DFT results

| crystal | system | method | remark | energy of substitutional Co relative to the lowest-energy Co configuration there [eV] | ΔE(Co_Ru–V_Ru) vs. the lowest-energy Co configuration there [eV] | ΔE of the Co interstitial or interstitialcy vs. the most stable Co configuration there [eV] |
|---|---|---|---|---|---|---|
| Co diffusion along the coincidence-site-lattice interface between Ru(0001) and N-terminated TiN(111) | matched at 16:13 surface cells, rotated by 13.9°, TiN strained by 0.3% and 0.3% | PBEsol | the same calculation in r2SCAN missed its lab check; an idealized interface | 0.00 | 1.12 | 2.05 |